Computed values

Formula & Symmetry & Theory & Density of electronic states g(E) within roughly 0.2 eV on either side of the Fermi level [states/eV per atom] & Mean Fermi speed [10⁵ m/s] \\
\hline
Cu1 Ti1 & P-6m2 & rSCAN & 1.118 & 2.883 \\